With r2SCAN+D3(BJ), we obtain for AlInGa2Sb4 (P-4m2) (1 + 1 superlattice) (remark: doubtful: the gap is so narrow that the bands may be inverted) a conduction-band effective mass of 0.02 mₑ.